First-principles data

TM run on PtPd5 (C2/m), (010) surface, 8.2 Å film finished: work function = 4.88 eV
r2SCAN meta-GGA run on Mg3Sc4Cu(110) surface (P4/mmm, tetragonal), 6.9 Å thick film finished: work function = 3.45 eV